DFT results

- K2CuNbO4 (space group P-6m2): DFT (PBEsol) E_form -1.62 eV/atom
- InGa3Sb4 (space group R3m): DFT-LDA E_form -0.10 eV/atom